Computed values

Q: What does PBE give for rock-salt SrTe (Fm-3m, no. 225) (-0.8% (001) biaxial strain) (remark: doubtful)?
A: The CBM effective mass is 0.31 m₀.

Q: What does r2SCAN give for Pb2TiSnO6 (lead titanium tin oxide) (P4/mmm, no. 123) (remark: doubtful)?
A: The CBM effective mass is 0.76 m₀.

Q: What does WC give for phenacite-type Ge3N4 (biaxially strained by +2.4% in the (0001) plane, cell otherwise fixed)?
A: The CBM effective mass is 0.20 m₀.

Task: estimate the PBE result for Sc2InAl3N6 (scandium indium aluminum nitride) (Amm2, no. 38) (remark: doubtful).
Answer: CBM effective mass 0.32 m₀

Task: estimate the LAK result for NaAgS (sodium silver sulfide) (Pnma, no. 62).
Answer: CBM effective mass 0.24 m₀

Q: What does rSCAN give for LaTaO4 (P4/mmm) (on the lattice of LuTaO4)?
A: The CBM effective mass is 0.75 m₀.

Task: estimate the GFN1-xTB (tight binding) result for TiSi5N8 (F-43m, no. 216) (remark: doubtful).
Answer: CBM effective mass 4.83 m₀

Q: What does PBEsol give for CO2 (P63/mmc, no. 194)?
A: The CBM effective mass is 0.79 m₀.

Task: estimate the PBE+D3(BJ) result for SnSi4C5 (Imm2, no. 44).
Answer: CBM effective mass 0.29 m₀

Task: estimate the LDA result for InGaO3 (indium gallium oxide) (R-3, no. 148).
Answer: CBM effective mass 0.18 m₀

Q: What does GLLB-SC give for LiBaGaP2 (I-4m2) (+2% uniaxial strain along [001], other dimensions held)?
A: The CBM effective mass is 0.38 m₀.

Task: estimate the GLLB-SC result for ZrCl4 (zirconium chloride) (P2/c, no. 13) (remark: doubtful).
Answer: CBM effective mass 2.87 m₀